Computed values

Formula & Symmetry & System & Theory & Remark & Result \\
\hline
KBrF4 & I4/mcm & Se substituting for F, 1 in 16 & PBEsol & - & net μ_spin per cell 1 μ_B; maximum local spin moment 0.463 μ_B \\
ilmenite-type nickel titanate & - & substitutional Y on the Ti site, sublattice concentration 1/8 & PBEsol+SOC & not the ground state & net μ_spin per cell 14.99 μ_B; maximum local spin moment 1.486 μ_B; magnitude of the largest atomic orbital magnetic moment 0.144 μ_B \\
GeSi2N4 & No. 11 & substitutional Ga on the Si site (site 2 of 2), 25% Ga doping & PBEsol & doubtful & net μ_spin per cell 0.198 μ_B; maximum local spin moment 0.134 μ_B \\
orthorhombic yttrium orthoaluminate & - & substitutional Pd on the Al site, 25% Pd doping & r2SCAN+D3(BJ)-ATM & - & net μ_spin per cell 1 μ_B; maximum local spin moment 0.601 μ_B \\
Al3Ga2In2N7 & No. 160 & neutral Al-site vacancy (site 1 of 3), supercell size: 42 atoms & PBEsol & - & net μ_spin per cell 3 μ_B; maximum local spin moment 0.510 μ_B \\
Al2In4P3As3 & No. 156 & substitutional Pb on the Al site (site 1 of 2), sublattice concentration 1/8 & PBEsol+D3 & doubtful: the moment doesn't fit the electron count, so bands are partly filled on this k-mesh & net μ_spin per cell 0.523 μ_B; maximum local spin moment 0.061 μ_B \\
Cr2ZrHf2N5 & No. 166 & neutral interstitial N, supercell size: 40 atoms & HSE06 & - & net μ_spin per cell 21.94 μ_B; maximum local spin moment 2.571 μ_B \\
Pd9Y2La & No. 123 & substitutional Ni on the Pd site (site 2 of 4), sublattice concentration 1/18 & r2SCAN+rVV10 & doubtful & net μ_spin per cell 0.825 μ_B; maximum local spin moment 0.713 μ_B \\
stannite HgCu2GeS4 & - & substitutional P on the Hg site, sublattice concentration 1/4 & PBEsol & doubtful & net μ_spin per cell 0.131 μ_B; maximum local spin moment 0.030 μ_B \\
4H-zinc sulfide & No. 186 & substitutional Pt on the Zn site (site 1 of 2), sublattice concentration 1/16 & r2SCAN & doubtful: the moment doesn't fit the electron count, so bands are partly filled on this k-mesh & net μ_spin per cell 1.778 μ_B; maximum local spin moment 0.779 μ_B \\
YMnC2 & P63/mmc & neutral C vacancy, 32-atom cell & MVS & doubtful & net μ_spin per cell 24.11 μ_B \\
stannite copper cadmium germanium selenide & No. 121 & substitutional Cl on the Se site, sublattice concentration 1/16 & r2SCAN & - & net μ_spin per cell 1 μ_B; maximum local spin moment 0.172 μ_B \\